DFT results

| Formula | Symmetry | Case | Method | Remark | E_surf [J m-2] |
|---|---|---|---|---|---|
| IrPtSi2 | P21/m | (010) surface, 5.3 Å film | DFT (PBE) | doubtful: it includes the strain energy of another functional's geometry | 1.83 |